DFT results

Crystal & Symmetry & Theory & Result \\
\hline
Zr$_{5}$Si$_{2}$Te$_{2}$ & Cmce, orthorhombic & r²SCAN & states at the Fermi level per eV per atom of its element (Zr 4d) 0.48; states at the Fermi level per eV per atom of its element (Si 3p) 0.062; states at the Fermi level per eV per atom of its element (Te 5s) 0.007; states at the Fermi level per eV per atom of its element (Te 5p) 0.072 \\
CuPt$_{2}$Cr & I4/mmm, tetragonal & r²SCAN & states at the Fermi level per eV per atom of its element (Cr 3d) 0.59; states at the Fermi level per eV per atom of its element (Pt 5d) 0.26; states at the Fermi level per eV per atom of its element (Cu 3d) 0.12 \\
Sr3Ca4Sn3N2 & Cmmm & r²SCAN & states at the Fermi level per eV per atom of its element (Sr 4d) 0.10; states at the Fermi level per eV per atom of its element (Ca 3d) 0.079; states at the Fermi level per eV per atom of its element (Sn 5s) 0.041; states at the Fermi level per eV per atom of its element (Sn 5p) 0.35; states at the Fermi level per eV per atom of its element (N 2p) 0.030 \\
Au$_{3}$Ba & R$\bar{3}$m, rhombohedral & r²SCAN & states at the Fermi level per eV per atom of its element (Ba 5d) 0.35; states at the Fermi level per eV per atom of its element (Au 5d) 0.066 \\
Ga$_{2}$Au$_{2}$ZrHf & P$\bar{6}$m2, hexagonal & r²SCAN & states at the Fermi level per eV per atom of its element (Hf 5d) 0.63; states at the Fermi level per eV per atom of its element (Zr 4d) 0.70; states at the Fermi level per eV per atom of its element (Au 5d) 0.084; states at the Fermi level per eV per atom of its element (Ga 4s) 0.006; states at the Fermi level per eV per atom of its element (Ga 4p) 0.092 \\
Cu$_{9}$Mn$_{3}$Nd$_{2}$As$_{7}$ & P$\bar{6}$, hexagonal & r²SCAN & states at the Fermi level per eV per atom of its element (Nd 5d) 0.18; states at the Fermi level per eV per atom of its element (Mn 3d) 0.11; states at the Fermi level per eV per atom of its element (Cu 3d) 0.031; states at the Fermi level per eV per atom of its element (As 4s) 0.005; states at the Fermi level per eV per atom of its element (As 4p) 0.083 \\
InPd$_{6}$Ba$_{2}$Si & R$\bar{3}$m, rhombohedral & r²SCAN & states at the Fermi level per eV per atom of its element (Ba 5d) 0.58; states at the Fermi level per eV per atom of its element (Pd 4d) 0.48; states at the Fermi level per eV per atom of its element (In 5s) 0.028; states at the Fermi level per eV per atom of its element (In 5p) 0.64; states at the Fermi level per eV per atom of its element (Si 3p) 1.77 \\
Al$_{3}$ZnPd$_{2}$Zr$_{3}$ & P$\bar{6}$2m, hexagonal & r²SCAN & states at the Fermi level per eV per atom of its element (Zr 4d) 1.13; states at the Fermi level per eV per atom of its element (Pd 4d) 0.29; states at the Fermi level per eV per atom of its element (Zn 3d) 0.021; states at the Fermi level per eV per atom of its element (Al 3p) 0.22 \\
Y5RuPd4 & P4/mmm & r²SCAN & states at the Fermi level per eV per atom of its element (Y 4d) 0.53; states at the Fermi level per eV per atom of its element (Ru 4d) 0.27; states at the Fermi level per eV per atom of its element (Pd 4d) 0.14 \\
A-site-ordered perovskite Mn$_{4}$Cu$_{3}$YO$_{12}$ & Im$\bar{3}$, cubic & r2SCAN+U & states at the Fermi level per eV per atom of its element (Y 4d) 0.005; states at the Fermi level per eV per atom of its element (Cu 3d) 0.050; states at the Fermi level per eV per atom of its element (Mn 3d) 0.39; states at the Fermi level per eV per atom of its element (O 2p) 0.075 \\
TaNb14Ru & P4/mmm & r²SCAN & states at the Fermi level per eV per atom of its element (Ta 5d) 1.13; states at the Fermi level per eV per atom of its element (Nb 4d) 1.04; states at the Fermi level per eV per atom of its element (Ru 4d) 0.55 \\
ZrPd7 & Fm-3m & r²SCAN & states at the Fermi level per eV per atom of its element (Zr 4d) 0.37; states at the Fermi level per eV per atom of its element (Pd 4d) 0.54 \\
MgNbRh2 & Fm-3m & r²SCAN & states at the Fermi level per eV per atom of its element (Nb 4d) 1.19; states at the Fermi level per eV per atom of its element (Rh 4d) 0.78 \\
In$_{3}$AgCu$_{2}$La$_{3}$ & P$\bar{6}$2m, hexagonal & r²SCAN & states at the Fermi level per eV per atom of its element (La 5d) 1.02; states at the Fermi level per eV per atom of its element (La 4f) 0.071; states at the Fermi level per eV per atom of its element (Cu 3d) 0.084; states at the Fermi level per eV per atom of its element (Ag 4d) 0.041; states at the Fermi level per eV per atom of its element (In 5s) 0.020; states at the Fermi level per eV per atom of its element (In 5p) 0.43 \\
Ni$_{2}$Co$_{3}$Y & P6/mmm, hexagonal & r²SCAN & states at the Fermi level per eV per atom of its element (Y 4d) 0.42; states at the Fermi level per eV per atom of its element (Co 3d) 1.06; states at the Fermi level per eV per atom of its element (Ni 3d) 0.62 \\
Mg$_{3}$YLa$_{2}$ & P4/mmm, tetragonal & r²SCAN & states at the Fermi level per eV per atom of its element (La 5d) 1.66; states at the Fermi level per eV per atom of its element (La 4f) 0.15; states at the Fermi level per eV per atom of its element (Y 4d) 1.53 \\
Cu$_{3}$Pd$_{7}$ & C2/m, monoclinic & r²SCAN & states at the Fermi level per eV per atom of its element (Pd 4d) 1.17; states at the Fermi level per eV per atom of its element (Cu 3d) 0.25 \\
Ba5V5O14 & P1 & r2SCAN+U & states at the Fermi level per eV per atom of its element (Ba 5d) 0.010; states at the Fermi level per eV per atom of its element (V 3d) 0.13; states at the Fermi level per eV per atom of its element (O 2p) 0.019 \\
Ca2Cu3Ga2 & C2/m & r²SCAN & states at the Fermi level per eV per atom of its element (Ca 3d) 0.41; states at the Fermi level per eV per atom of its element (Cu 3d) 0.098; states at the Fermi level per eV per atom of its element (Ga 4s) 0.024; states at the Fermi level per eV per atom of its element (Ga 4p) 0.56 \\
Ca2GaSi & Amm2 & r²SCAN & states at the Fermi level per eV per atom of its element (Ca 3d) 0.24; states at the Fermi level per eV per atom of its element (Ga 4s) 0.012; states at the Fermi level per eV per atom of its element (Ga 4p) 0.38; states at the Fermi level per eV per atom of its element (Si 3p) 0.19 \\
Ga$_{2}$MnNb$_{6}$ & P$\bar{6}$2m, hexagonal & r²SCAN & states at the Fermi level per eV per atom of its element (Nb 4d) 0.75; states at the Fermi level per eV per atom of its element (Mn 3d) 0.95; states at the Fermi level per eV per atom of its element (Ga 4s) 0.014; states at the Fermi level per eV per atom of its element (Ga 4p) 0.19 \\
BiIn$_{2}$Pd$_{5}$ & I4/mmm, tetragonal & r²SCAN & states at the Fermi level per eV per atom of its element (Pd 4d) 0.27; states at the Fermi level per eV per atom of its element (In 5s) 0.082; states at the Fermi level per eV per atom of its element (In 5p) 0.27; states at the Fermi level per eV per atom of its element (Bi 6s) 0.061; states at the Fermi level per eV per atom of its element (Bi 6p) 0.52 \\
RuNi$_{3}$Ca$_{2}$As$_{4}$ & P$\bar{4}$m2, tetragonal & r²SCAN & states at the Fermi level per eV per atom of its element (Ca 3d) 0.31; states at the Fermi level per eV per atom of its element (Ni 3d) 0.55; states at the Fermi level per eV per atom of its element (Ru 4d) 1.14; states at the Fermi level per eV per atom of its element (As 4s) 0.057; states at the Fermi level per eV per atom of its element (As 4p) 0.37 \\
SnCo$_{3}$Mg$_{2}$ & R$\bar{3}$m, rhombohedral & r²SCAN & states at the Fermi level per eV per atom of its element (Co 3d) 0.36; states at the Fermi level per eV per atom of its element (Sn 5s) 0.033; states at the Fermi level per eV per atom of its element (Sn 5p) 0.27 \\
Al$_{3}$Pt$_{12}$Nb & P4/mmm, tetragonal & r²SCAN & states at the Fermi level per eV per atom of its element (Nb 4d) 0.19; states at the Fermi level per eV per atom of its element (Pt 5d) 0.55; states at the Fermi level per eV per atom of its element (Al 3p) 0.054 \\
InPd$_{6}$Mn$_{5}$ & P2/m, monoclinic & r²SCAN & states at the Fermi level per eV per atom of its element (Mn 3d) 0.20; states at the Fermi level per eV per atom of its element (Pd 4d) 0.23; states at the Fermi level per eV per atom of its element (In 5s) 0.10; states at the Fermi level per eV per atom of its element (In 5p) 1.01 \\
Sr2Pd3Au & R-3m & r²SCAN & states at the Fermi level per eV per atom of its element (Sr 4d) 0.36; states at the Fermi level per eV per atom of its element (Pd 4d) 0.20; states at the Fermi level per eV per atom of its element (Au 5d) 0.080 \\
MnFeGa & Pnma & r²SCAN & states at the Fermi level per eV per atom of its element (Mn 3d) 0.42; states at the Fermi level per eV per atom of its element (Fe 3d) 0.46; states at the Fermi level per eV per atom of its element (Ga 4s) 0.025; states at the Fermi level per eV per atom of its element (Ga 4p) 0.21 \\
Pb$_{3}$Zr$_{5}$ & P6$_{3}$/mcm, hexagonal & r²SCAN & states at the Fermi level per eV per atom of its element (Zr 4d) 0.79; states at the Fermi level per eV per atom of its element (Pb 6s) 0.005; states at the Fermi level per eV per atom of its element (Pb 6p) 0.075 \\
La4PtTeSe2 & P2/m & r2SCAN+rVV10 & states at the Fermi level per eV per atom of its element (La 5d) 0.92; states at the Fermi level per eV per atom of its element (La 4f) 0.11; states at the Fermi level per eV per atom of its element (Pt 5d) 0.10; states at the Fermi level per eV per atom of its element (Te 5s) 0.003; states at the Fermi level per eV per atom of its element (Te 5p) 0.066; states at the Fermi level per eV per atom of its element (Se 4p) 0.074 \\
ZnCoFeV & F$\bar{4}$3m, cubic & r²SCAN & states at the Fermi level per eV per atom of its element (V 3d) 0.33; states at the Fermi level per eV per atom of its element (Fe 3d) 0.62; states at the Fermi level per eV per atom of its element (Co 3d) 0.39; states at the Fermi level per eV per atom of its element (Zn 3d) 0.017 \\
Zn$_{11}$Ca & I4$_{1}$/amd, tetragonal & r²SCAN & states at the Fermi level per eV per atom of its element (Ca 3d) 0.32; states at the Fermi level per eV per atom of its element (Zn 3d) 0.004 \\